DFT results

| crystal | method | remark | result |
|---|---|---|---|
| MgF2(100)/HgCdTe2(001) [zincblende (100)] | r2SCAN+rVV10 with HSE06 band edges | - | valence offset (film less substrate) -6.02 eV; conduction offset (film less substrate) 3.18 eV |
| I4/mmm In(110) on Fm-3m NaI(100) | r2SCAN+rVV10 with HSE06 band edges | this method failed a lab check: a barrier's change between two metals on one substrate | electron barrier 2.11 eV; hole barrier 2.35 eV |